DFT results

Q: What does r2SCAN meta-GGA give for perovskite Ti₃AlC?
A: The share of sunlight that a flat surface absorbs is 50 %, the plasmonic quality −ε1/ε2 at 633 nm is 0.00, the reflectance at 633 nm is 49 %, the transmittance of daylight through a film 10 nm thick is 15 %, the contrast of the reflectance between polarisations at 633 nm is 0 points and the ratio of the second-greatest to the greatest of the three principal plasma energies is 1.

Q: What does r2SCAN+rVV10 give for Ba2PtCuP2 (space group P-6m2)?
A: The share of sunlight that a flat surface absorbs is 58 %, the plasmonic quality −ε1/ε2 at 633 nm is 0.00 and the reflectance at 633 nm is 36 %.

Q: What does r2SCAN meta-GGA give for orthorhombic palladium monogermanide?
A: The share of sunlight that a flat surface absorbs is 41 %, the plasmonic quality −ε1/ε2 at 633 nm is 0.00, the reflectance at 633 nm is 54 %, the transmittance of daylight through a film 10 nm thick is 20 %, the contrast of the reflectance between polarisations at 633 nm is 7 points and the mean ε2 of the transitions between bands from 800 to 2500 nm is 29.8.

Q: What does r2SCAN+rVV10 give for CaAu₄Zn₂ (space group I4/mmm)?
A: The share of sunlight that a flat surface absorbs is 30 %, the plasmonic quality −ε1/ε2 at 633 nm is 0.73 and the reflectance at 633 nm is 72 %.

Task: estimate the r2SCAN+rVV10 result for LuPtZn (space group Pnma).
Answer: share of sunlight that a flat surface absorbs 39 %, plasmonic quality −ε1/ε2 at 633 nm 0.47, reflectance at 633 nm 58 %, transmittance of daylight through a film 10 nm thick 32 % and contrast of the reflectance between polarisations at 633 nm 23 points

Q: What does r2SCAN meta-GGA give for CaGaC3 (space group P6/mmm)?
A: The share of sunlight that a flat surface absorbs is 54 %, the plasmonic quality −ε1/ε2 at 532 nm is 0.01, the reflectance at 532 nm is 45 % and the transmittance of daylight through a film 10 nm thick is 30 %.

Task: estimate the r2SCAN+rVV10 result for α-PdBi₂ (space group C2/m).
Answer: share of sunlight that a flat surface absorbs 32 % and plasmonic quality −ε1/ε2 at 800 nm 0.19

Q: What does r2SCAN meta-GGA give for Hf₃AlC₂ MAX phase?
A: The share of sunlight that a flat surface absorbs is 49 %, the plasmonic quality −ε1/ε2 at 633 nm is 0.00, the reflectance at 633 nm is 46 %, the transmittance of daylight through a film 10 nm thick is 28 %, the contrast of the reflectance between polarisations at 633 nm is 11 points and the ratio of the second-greatest to the greatest of the three principal plasma energies is 1.

Task: estimate the r2SCAN meta-GGA result for 6R-tantalum disulfide.
Answer: share of sunlight that a flat surface absorbs 63 %, plasmonic quality −ε1/ε2 at 1550 nm 3.70, reflectance at 1550 nm 73 %, contrast of the reflectance between polarisations at 1550 nm 62 points and ratio of the second-greatest to the greatest of the three principal plasma energies 1

Q: What does r2SCAN meta-GGA give for AlB2-type MgB2 (space group P6/mmm)?
A: The share of sunlight that a flat surface absorbs is 27 %, the plasmonic quality −ε1/ε2 at 633 nm is 1.34, the reflectance at 633 nm is 69 %, the transmittance of daylight through a film 10 nm thick is 61 %, the contrast of the reflectance between polarisations at 633 nm is 35 points and the ratio of the second-greatest to the greatest of the three principal plasma energies is 1.

Q: What does r2SCAN meta-GGA give for MgAgAl (space group Imma)?
A: The share of sunlight that a flat surface absorbs is 28 %, the plasmonic quality −ε1/ε2 at 250 nm is 1.99, the reflectance at 250 nm is 71 %, the transmittance of daylight through a film 10 nm thick is 14 % and the contrast of the reflectance between polarisations at 250 nm is 10 points.

Q: What does r2SCAN meta-GGA give for CaMgIn₆ (space group Fm-3m)?
A: The share of sunlight that a flat surface absorbs is 13 %, the plasmonic quality −ε1/ε2 at 633 nm is 2.54, the reflectance at 633 nm is 89 %, the transmittance of daylight through a film 10 nm thick is 20 %, the contrast of the reflectance between polarisations at 633 nm is 0 points and the mean ε2 of the transitions between bands from 800 to 2500 nm is 69.1.

Task: estimate the r2SCAN+rVV10 result for LiTlSb2 (space group P4/mmm).
Answer: share of sunlight that a flat surface absorbs 30 % and plasmonic quality −ε1/ε2 at 300 nm 1.11

Q: What does r2SCAN meta-GGA give for MgGa2 (space group P63/mmc)?
A: The share of sunlight that a flat surface absorbs is 35 %, the plasmonic quality −ε1/ε2 at 633 nm is 0.00, the reflectance at 633 nm is 72 %, the transmittance of daylight through a film 10 nm thick is 5 %, the contrast of the reflectance between polarisations at 633 nm is 4 points and the ratio of the second-greatest to the greatest of the three principal plasma energies is 1.

Q: What does r2SCAN meta-GGA give for Ca2Pt2In (space group C2/c)?
A: The share of sunlight that a flat surface absorbs is 43 %, the plasmonic quality −ε1/ε2 at 532 nm is 0.22, the reflectance at 532 nm is 53 %, the transmittance of daylight through a film 10 nm thick is 30 % and the contrast of the reflectance between polarisations at 532 nm is 8 points.

Q: What does r2SCAN+rVV10 give for Pd₂AuTe₃Se₃ (space group P31m)?
A: The share of sunlight that a flat surface absorbs is 23 %, the plasmonic quality −ε1/ε2 at 633 nm is 1.15, the reflectance at 633 nm is 79 %, the transmittance of daylight through a film 10 nm thick is 20 %, the contrast of the reflectance between polarisations at 633 nm is 4 points and the mean ε2 of the transitions between bands from 800 to 2500 nm is 61.9.